formula & space group & functional & result \\
\hline
SrEuTl$_{2}$ & P4/mmm, #123 & r2SCAN & ρ × λ (worst axis) 23.4 ×10⁻¹⁶ Ω m² \\
Ca$_{2}$PbOsO$_{6}$ & R3, #146 & r2SCAN & ρ × λ (worst axis) 68.4 ×10⁻¹⁶ Ω m²; transport spin polarization P$_{t}$ 100 % \\
Sr6Mg7 & R-3m & r2SCAN & ρ × λ (worst axis) 22.2 ×10⁻¹⁶ Ω m² \\
Hf$_{2}$SnP & P6$_{3}$/mmc, #194 & r2SCAN & ρ × λ (worst axis) 16.8 ×10⁻¹⁶ Ω m² \\
WPd$_{6}$Cu$_{5}$ & Cmmm, #65 & r2SCAN & ρ × λ (worst axis) 28.4 ×10⁻¹⁶ Ω m² \\
MgNi2RhN & P4/mmm & r2SCAN & ρ × λ (worst axis) 10.6 ×10⁻¹⁶ Ω m² \\
Ni$_{7}$Sn$_{2}$GeAs$_{2}$ & I4/mmm, #139 & r2SCAN & ρ × λ (worst axis) 126 ×10⁻¹⁶ Ω m² \\
Ba8AgGe2 & C2/m & r2SCAN & ρ × λ (worst axis) 113 ×10⁻¹⁶ Ω m²; transport spin polarization P$_{t}$ 21 % \\